Calculated properties

compound & space group & system & theory & remark & result \\
\hline
HfZrS$_2$Se$_2$ & P$\bar{3}$m1 & -2% biaxial strain in the (0001) plane & PBE+D3(BJ) & - & lowest ω$_{opt}$(Γ) (< 0 if imaginary) 27.35 cm^-1 \\
TlGa3AlP5 & R3m & - & PET-MAD-S 1.6 (machine-learned potential) & - & lowest ω$_{opt}$(Γ) (< 0 if imaginary) 36.89 cm^-1 \\
CuO & - & two-dimensional (2D) nanosheet & DFT (PBEsol) & - & lowest ω$_{opt}$(Γ) (< 0 if imaginary) 119.5 cm^-1 \\
NiAs-type PtSb & P63/mmc & - & DFT (PBEsol) & - & lowest ω$_{opt}$(Γ) (< 0 if imaginary) 53.80 cm^-1 \\
TiMoN2 & P-6m2 & at 4 GPa & r2SCAN meta-GGA & - & lowest ω$_{opt}$(Γ) (< 0 if imaginary) 169.5 cm^-1 \\
GeAs2S2Te2 & Cm & - & MACE-MPA-0 (machine-learned potential) & - & lowest ω$_{opt}$(Γ) (< 0 if imaginary) -177.9 cm^-1 \\
LiAgClBr & P4/mmm & +1.2% biaxial strain in the (100) plane & DFT (PBE) & - & lowest ω$_{opt}$(Γ) (< 0 if imaginary) -152.0 cm^-1 \\
ordered Ge$_{0.2}$Si$_{0.8}$C & Cm & - & GFN1-xTB (tight binding) & - & lowest ω$_{opt}$(Γ) (< 0 if imaginary) 184.4 cm^-1 \\
SnGe2SiO8 & Pmmm & - & DFT (PBE) & - & lowest ω$_{opt}$(Γ) (< 0 if imaginary) 119.2 cm^-1; ⟨ε$_∞$⟩ 4.376; directionally averaged long-wavelength refractive index 2.092 \\
ZrNb3Mo2C3 & P3m1 & - & PET-OMat-S (machine-learned potential) & - & lowest ω$_{opt}$(Γ) (< 0 if imaginary) 45.94 cm^-1 \\
rutile TiO2 & P42/mnm & - & r2SCAN meta-GGA & doubtful & lowest ω$_{opt}$(Γ) (< 0 if imaginary) 77.01 cm^-1 \\
CdCO$_3$ & R$\bar{3}$c & on the lattice of MgCO3 & MACE-MPA-0 (machine-learned potential) & - & lowest ω$_{opt}$(Γ) (< 0 if imaginary) -97.52 cm^-1 \\
SnGeSi$_2$O$_8$ & Pmmm & - & SevenNet-0 (machine-learned potential) & - & lowest ω$_{opt}$(Γ) (< 0 if imaginary) 75.59 cm^-1 \\
Mn3CuZn4 & Cmmm & - & PET-OMat-S (machine-learned potential) & - & lowest ω$_{opt}$(Γ) (< 0 if imaginary) 90.69 cm^-1 \\
Co$_2$FeSi & Fm$\bar{3}$m & - & r2SCAN meta-GGA & - & lowest ω$_{opt}$(Γ) (< 0 if imaginary) 262.9 cm^-1 \\
α-GaN & - & +1.5% biaxial strain in the (11-20) plane & MACE-MPA-0+D3(BJ) (machine-learned potential) & - & lowest ω$_{opt}$(Γ) (< 0 if imaginary) 134.0 cm^-1 \\